When the gas-phase EI fragmentation CaBr2 + e⁻ → [CaBr]⁺ + Br + 2e⁻ is calculated with PBE0-D3(BJ)//ωB97X-D3(BJ) (remark: not checked against measurements), the minimum energy thermochemically required for the reaction at 0 K is 10.29 eV.

We ran CCSD(T)//ωB97X-D3(BJ) on the gas-phase dissociative electron attachment e⁻ + HfEtCl2 → HfCl2⁻ + C2H5 (remark: not checked against measurements) and found that its minimum energy thermochemically required for the reaction at 0 K is 1.48 eV.

When the gas-phase dissociative ionization e⁻ + BH2(iPr) → BH(iPr) + H⁺ + 2 e⁻ is calculated with B2GP-PLYP-D3(BJ)//ωB97X-D3(BJ) (remark: not checked against measurements), the minimum energy thermochemically required for the reaction at 0 K is 17.94 eV.

When Cl⁻ production by DEA to gas-phase InCl2(NiPr2) with InCl(NiPr2) as the neutral fragment is calculated with B2GP-PLYP-D3(BJ)//ωB97X-D3(BJ) (remark: not checked against measurements), the minimum energy thermochemically required for the reaction at 0 K is 0.22 eV.